Simulation summary

Q: What does PET-OMAD-S (machine-learned potential) give for rhombohedral AgCu₃LuMg (R3m)?
A: The c44 is 40.90 GPa, the Hill-averaged Poisson ratio is 0.305, the speed of sound (longitudinal, polycrystalline) is 4.270 km/s, the transverse acoustic velocity vT in polycrystalline form is 2.261 km/s and the θD from elastic constants is 299.6 K.